DFT results

Task: estimate the DFT-PBEsol result for the (100) surface of CsHIF7 [P-1] (10.2 Å film).
Answer: surface energy 0.13 J/m2

Task: estimate the MACE-MPA-0 (machine-learned potential) result for the (001) face of beta-osmium tetraphosphide (11.7 Å thick film).
Answer: surface energy 1.53 J/m2

Task: estimate the DFT-PBEsol result for the (11-20) face of CsRbHCl [R3m, no. 160] (4.5 Å thick film).
Answer: surface energy 0.17 J/m2

Q: What does DFT-PBEsol give for the (11-20) face of IrCo4Ag3 [P3m1, no. 156] (6.7 Å thick film)?
A: The surface energy is 1.83 J/m2.

Task: estimate the PET-MAD-S 1.6 (machine-learned potential) result for the (010) face of MgZnGa [C2/m, no. 12] (8.5 Å thick film).
Answer: surface energy 0.93 J/m2

Task: estimate the HISS result for the (010) face of Pd4Ag [Immm, no. 71] (7.8 Å thick film) (remark: doubtful: it includes the strain energy of another functional's geometry).
Answer: surface energy 1.32 J/m2

Task: estimate the DFT (LDA) result for the (11-20) face of Pb3SnO6 [R-3, no. 148] (11.9 Å thick film) (remark: doubtful: it includes the strain energy of another functional's geometry).
Answer: surface energy 0.89 J/m2

Task: estimate the DFT-PBEsol result for the (010) surface of DyNbO4 [C2/c] (5.5 Å film).
Answer: surface energy 1.28 J/m2

Q: What does PET-OMat-S (machine-learned potential) give for the (110) face of Ca2AuGa [P4/mmm, no. 123] (7.6 Å thick film)?
A: The surface energy is 0.61 J/m2.

Task: estimate the DFT-PBEsol result for the (010) face of LaTl5Te4 [C2/m, no. 12] (9.2 Å thick film).
Answer: surface energy 0.33 J/m2

Q: What does vdW-DF-cx give for the (110) surface of Pd2InGa [P4/mmm] (10.9 Å film) (remark: doubtful: it includes the strain energy of another functional's geometry)?
A: The surface energy is 1.14 J/m2.

Q: What does DFT (r2SCAN) give for the (001) face of ScAgTe2 [P-42_1m, no. 113] (18.2 Å thick film)?
A: The surface energy is 0.32 J/m2.

Task: estimate the hybrid DFT (HSE06) result for the (10-10) face of In6Sn [R-3, no. 148] (8.1 Å thick film) (remark: doubtful: it includes the strain energy of another functional's geometry).
Answer: surface energy 0.29 J/m2

Task: estimate the hybrid DFT (HSE06) result for the (101) face of Ta5W [P4/mmm, no. 123] (12.4 Å thick film) (remark: doubtful: it includes the strain energy of another functional's geometry).
Answer: surface energy 3.04 J/m2

Task: estimate the hybrid DFT (HSE06) result for the (100) surface of LaSe2 [Immm] (4.3 Å film) (remark: doubtful: it includes the strain energy of another functional's geometry).
Answer: surface energy 0.49 J/m2

Task: estimate the MS1 result for the (010) surface of Sc2BiSbO8 [Cmmm] (10.4 Å film) (remark: doubtful: it includes the strain energy of another functional's geometry).
Answer: surface energy 0.69 J/m2

Q: What does DFT-PBEsol give for the (110) surface of Ta8Ru [I4/mmm] (13.8 Å film)?
A: The surface energy is 2.79 J/m2.

Q: What does DFT-PBEsol give for the (11-20) face of GeHfO3 [R3m, no. 160] (8.6 Å thick film)?
A: The surface energy is 0.86 J/m2.

Q: What does PET-OMAD-S (machine-learned potential) give for the (001) surface of Ca4Sn2N [I41/amd] (7.2 Å film)?
A: The surface energy is 0.68 J/m2.

Task: estimate the HISS result for the (100) face of SrMoNiP2 [I-4m2, no. 119] (7.8 Å thick film) (remark: doubtful: it includes the strain energy of another functional's geometry).
Answer: surface energy 1.40 J/m2

Task: estimate the r²SCAN+SOC result for the (100) face of Cs2AuMnBr6 [I4/mmm, no. 139] (7.7 Å thick film) (remark: doubtful: it includes the strain energy of another functional's geometry).
Answer: surface energy 0.13 J/m2

Task: estimate the DFT (r2SCAN) result for the (10-10) face of Pd2NiSb6 [P-31m, no. 162] (17.2 Å thick film).
Answer: surface energy 0.73 J/m2

Q: What does DFT-PBEsol give for the (100) face of BaPt2GeBi [P2_1/m, no. 11] (19.1 Å thick film)?
A: The surface energy is 0.71 J/m2.

Q: What does DFT-PBEsol give for the (10-10) face of Pd5Sn [R32, no. 155] (5.5 Å thick film)?
A: The surface energy is 1.77 J/m2.